Simulation summary

compound & symmetry & method & remark & formation energy per atom [eV/atom] \\
\hline
LaAgGa$_{3}$ & No. 119 & LDA & - & -0.6 \\
Mg3CdS3Se & Amm2 & PET-MAD-S 1.6 (machine-learned potential) & - & -1.4 \\
HfZr$_{3}$Se$_{8}$ & No. 111 & PBE & - & -1.1 \\
TaVO$_{5}$ & No. 107 & PBE & - & -2.3 \\
MgCd$_{4}$O$_{5}$ & No. 160 & MACE-MPA-0 (machine-learned potential) & - & -1.4 \\
Co$_{4}$NiGe & No. 187 & LDA & doubtful: it includes the strain energy of another functional's geometry & 0.0 \\
SrAgPO$_{4}$ & No. 63 & MACE-MPA-0+D3(BJ) (machine-learned potential) & - & -2.4 \\
VNb$_{2}$TaC$_{4}$ & No. 160 & r²SCAN & doubtful: it includes the strain energy of another functional's geometry & -0.7 \\